Simulation summary

BaSn5 (P6/mmm, #191); r2SCAN+rVV10 (remark: doubtful: it includes the strain energy of another functional's geometry); formation enthalpy -0.33 eV atom⁻¹
TaNb4VC3 (Cm); mBEEF (remark: doubtful: it includes the strain energy of another functional's geometry); formation enthalpy -0.51 eV atom⁻¹
Ag3Ge (Pmmn); GGA-PBEsol; formation enthalpy 0.05 eV atom⁻¹
InYSe2 (C2/c, #15); r²SCAN; formation enthalpy -1.24 eV atom⁻¹
Zr2Sn (P63/mmc, #194); r²SCAN; formation enthalpy -0.54 eV atom⁻¹
ScAl2 (P6/mmm, #191); HSE06 (remark: doubtful: it includes the strain energy of another functional's geometry); formation enthalpy -0.52 eV atom⁻¹; vs experimental value: ScAl2 (Fd-3m): formation enthalpy = -141.6 kJ/mol (reaction calorimetry)
Rb2AgBr7 (I4/mmm, #139); GGA-PBEsol; formation enthalpy -0.94 eV atom⁻¹
Pt3Co3Ni4 (P3m1); r²SCAN (remark: doubtful: it includes the strain energy of another functional's geometry); formation enthalpy 0.04 eV atom⁻¹
Li2SiTe3 (P31m, #157); GGA-PBEsol; formation enthalpy -0.40 eV atom⁻¹
AgGaSe2 (Ibam, #72); r2SCAN+D3(BJ); formation enthalpy -0.44 eV atom⁻¹; vs experimental value: AgGaSe2 (I-42d): formation enthalpy = -239.4 kJ/mol (298 K, EMF)
P2S3 (Pnma); r2SCAN+D3(BJ); formation enthalpy -0.10 eV atom⁻¹; vs experimental value: P2S3 (phase not stated): formation enthalpy = -19.2 kcal/mol (298 K)
wadsleyite (Mg2SiO4) (Imma, #74); HSE06; formation enthalpy -2.93 eV atom⁻¹; vs experimental value: formation enthalpy = -2142 kJ/mol (β, 298 K, assessed from calorimetry and phase equilibria)